Calculated properties

## CoAl (Pm3̄m), in biaxial tension in (110), equal strains in the plane, free along its normal
DFT-r2SCAN results
biaxial elastic modulus M at small strain: 452 GPa